Task: estimate the DD-RSH-CAM result for P vacancy in RuSi4P4 in P1 (site 1a at 0.16 0.02 0.32).
Answer: (-2/-3) triple acceptor level above the valence band 1.78 eV and (-2/-3) triple acceptor level below the conduction band 0.31 eV

Q: What does r2SCAN+rVV10 with HSE06 band edges give for the O vacancy in monoclinic diselenium pentoxide in #14 (crystallographic site 4e, x/a = 0.21, y/b = 0.61, z/c = 0.88) (remark: further charges may be stable; From another starting structure this defect rearranged the whole cell, so a lower form exists, its energies are upper limits, and its levels may be wrong)?
A: The (0/-2) transition level above the valence band is 2.74 eV and the (0/-2) transition level below the conduction band is 1.94 eV.